DFT results

compound & symmetry & method & remark & energy of mixing from AgAuGa2Se4 and AgAuAl2Se4 in the I-4 structure [meV/atom] \\
\hline
AgAuAlGaSe4 & I-4 & HSE06 & doubtful: the cell and its end members may not have kept one structure & 1.169 \\